Calculated properties

Within r²SCAN, the (010) facet of MgSnZn$_2$O$_4$ (space group Cm, monoclinic) (6.7 Å film) is found to have an electron affinity of 2.22 eV.